Simulation summary

InSbGeTe4 (R3m, rhombohedral) / rev-vdW-DF2 / calculated electronic band gap: 0.00 eV
TlI3(0 0 1) surface (Pnma, orthorhombic), 9.6 Å thin film / DFT-HSE06 / surface energy: 0.03 J m⁻²